DFT results

| Crystal | Symmetry | System | experiment | Theory | Remark | Result |
|---|---|---|---|---|---|---|
| ordered Ge0.25Sn0.75S1.25Te0.75 | P3m1, no. 156 | at the lattice parameters of ZrSn3S5Te3 | - | rev-vdW-DF2 | - | calculated energy band gap 0.00 eV |
| Ti2CoPd2Si4 | P-3m1, no. 164 | under uniaxial strain of +0.8% in the [11-20] direction | - | LDA | - | density of states within about 0.2 eV of the Fermi energy 0.571 states/eV per atom; strain-induced change in total energy 0.442 meV atom⁻¹; longitudinal stress in uniaxial tension (+) or compression (−) 1.251 GPa |
| Zn3SeTe2 | I-4m2, no. 119 | - | - | PET-MAD-S 1.6 (machine-learned potential) | without LO-TO splitting | ω_max(Γ) 204 cm-1 |
| K4AuH3 | Fmmm, no. 69 | - | - | r²SCAN | doubtful: it includes the strain energy of another functional's geometry | formation enthalpy -0.23 eV per atom |
| Ca2Ag2Ni7Au | Pm, no. 6 | - | - | r²SCAN+rVV10 | - | density of states within about 0.4 eV of the Fermi energy 0.960 states/eV per atom |
| InAl2C | R-3m, no. 166 | - | - | MACE-MPA-0 (machine-learned potential) | - | C44 3.02 GPa; VRH Poisson's ratio 0.359 |
| AgCd5 | P4/mmm, no. 123 | - | - | GGA-PBEsol | - | atomic volume 20.0 Å³/atom |
| AgCuAlInSe4 | I-4 | - | - | GGA-PBEsol | - | calculated energy band gap 0.00 eV |
| NbMoTe4 | Amm2, no. 38 | under uniaxial strain of -1.6% in the [100] direction | - | OFR2 | - | density of states within about 0.2 eV of the Fermi energy 0.620 states/eV per atom |
| L10 TiIr | - | [001] axis strained by -2.4%, remaining dimensions unchanged | unstrained TiIr (phase not stated): band gap = 0 eV (a metal, no gap) | HSE06 | - | calculated energy band gap 0.00 eV |
| PdRu6Sn4 | P3m1, no. 156 | P = 6 GPa | - | GGA-PBEsol | - | magnetization M 0.06 μB per atom |
| AgZnTaO4 | I-4, no. 82 | - | - | CHGNet 0.3.0 (machine-learned potential) | - | atomic volume 17.2 Å³/atom |
| MnFe2Co4Pd2 | P3m1 | - | - | r²SCAN | - | density of states within about 0.2 eV of the Fermi energy 0.760 states/eV per atom; spin polarization P close to the Fermi level -58.71 %; highest spin moment of any atom 3.050 μ_B |
| Ir8FeCo | Cmmm, no. 65 | - | - | OFR2 | - | density of states within about 0.2 eV of the Fermi energy 1.032 states/eV per atom; spin polarization P close to the Fermi level 0.45 %; highest spin moment of any atom 2.783 μ_B |
| Cd2SnSe3S | Cm | - | - | GGA-PBEsol | - | electron effective mass m* 0.14 m0 |
| SbPbF7 | P-1, no. 2 | - | - | HSE06 | - | calculated minimum direct band gap 5.588 eV; directionally averaged hole effective mass (harmonic mean) 2.932 m0 |
| BaSr2Co3O6 | C2, no. 5 | - | - | HSE06 | - | calculated energy band gap 2.27 eV |
| Ru6Cd5P | Immm, no. 71 | P = 5 GPa | - | PBEsol+DMFT | - | long-time d-shell moment in the paramagnet (maximum over sites) 0.434 μ_B; instantaneous d-shell moment (maximum over sites) 1.565 μ_B; mass enhancement m*/m 1.383 |
| W3AlN4 | Fmm2, no. 42 | - | - | r²SCAN | - | crystallographic density D_x 13.31 g/cc; average nearest-neighbor distance 2.120 Å; lattice constant a 5.717 Å; lattice parameter b 11.20 Å; unit-cell parameter c 9.884 Å; ⟨d⟩ from the Al site to its 6 NNs 2.141 Å |
| Mg4Au3Ge | R-3m | - | - | PET-MAD-S 1.6 (machine-learned potential) | - | bulk elastic modulus 73 GPa |
| Mo2Ti3Hf2N7 | R3m | on the lattice of Cr2Ti3Hf2N7 | - | r²SCAN | - | density of states within about 0.4 eV of the Fermi energy 0.439 states/eV per atom |
| WCr2PtC | P4/mmm | - | - | r²SCAN | - | shear sound speed (polycrystalline) 3.292 km s⁻¹; Debye temperature from elastic constants 466.1 K |
| TiW2O8 | P-3m1 | - | - | LDA+U | - | electron effective mass m* 0.83 m0 |
| In2NSb | P3m1 | - | - | SevenNet-l3i5 (machine-learned potential) | - | formation enthalpy 0.19 eV per atom |